First-principles data

Calculations on LiMgPdSn-type SnCoFeTi with SOGGA yield a total magnetic moment per atom of 0.3 μB per atom.